First-principles data

Crystal  System  Method  Remark  Zero-point energy correction to the barrier [eV]  Frequency prefactor evaluated at 300 °C [s⁻¹]
inward hopping of O atoms at the stepped (211) facet of Ir  9.6 oxygen adatoms per square nanometer (7 per cell), all left on the surface but the most weakly bound, which moves from its best surface site to its best buried site no deeper than 2.15 Å  rev-vdW-DF2  not checked against measurements; rough, as the saddle is mainly a motion of other atoms; the saddle leads to a state with another adatom moved  0  4.1e+12